Compound  System  Functional  Mean d_S-Ru at the adsorbate-surface interface [Å]  Mean charge of a molecule's largest adsorbed fragment from Bader analysis [e]  Change in the cell's dipole moment from the uninhibited surface (positive if its positive end points outward) [e Å]
clean ruthenium (0001) surface  inhibitor layer of butanethiol (bound by BuSH → C4H9S* + ½ H2), supercell area 1.57 nm², surface density 0.6 molecules per nm²  r²SCAN+rVV10  2.30  -0.26  0.64